hydroxylated α-quartz SiO2(0001) with 9.7 geminal silanols per nm², etch step (*O)2Si(OH)2 + H2O(g) → (*O)Si(OH)3 + *OH (H2O breaking the Si-O back bond), cell area 1.44 nm² / HSE06-D3(BJ)//r2SCAN+rVV10 (remark: r2SCAN+rVV10 missed its lab check on barriers) / reaction barrier with respect to the adsorbed reactant: 2.02 eV / E_TS relative to the separated reactants: 1.50 eV / E_b,rev: 1.13 eV
Cl-terminated Si(111) with one Cl per top-layer Si atom, etch step F(g) → F (on its neighbour Si), with the surface's Si-Si parted (the first reaction of F• near the Si-Si back bond of (*Si)2SiCl2; once the site has reacted with 1 Cl2), cell area 1.15 nm² / r2SCAN+rVV10 (remark: this method missed its lab check on barriers; a barrierless path may exist; an adsorbed atom starts beneath the surface; another bond may react more easily; includes the strain of a crowded layer; its electronic state is in doubt; semilocal DFT tends to lower or remove radicals' barriers; the etchant has already bound at the start; the saddle may be that of another motion) / activation barrier relative to the initial state: 0.50 eV / E_TS relative to the separated reactants: -2.42 eV